Computed values

[DFT (LDA)] 4H-carborundum, starting from the P63mc structure (remark: doubtful: it includes the strain energy of another functional's geometry): relative total energy (P3m1 phase taken as zero) = -1.10 meV/atom